Calculated properties

Crystal & Case & Functional & ΔZPE of activation from the adsorbed state [eV] & Change in zero-point energy from the separated reactants to the transition state [eV] & Zero-point energy contribution to the adsorption energy prior to reaction [eV] & Change in zero-point energy from the separated reactants to the separated products [eV] \\
\hline
Si(111) covered by 1 ML H (one per top Si atom) & etch step (*Si)SiH2Cl + H2O(g) → *SiH + SiH2Cl(OH)(g) (H2O breaking the last Si-Si back bond), 1.15 nm² cell & r2SCAN+rVV10 & -0.06 & -0.01 & 0.05 & 0.00 \\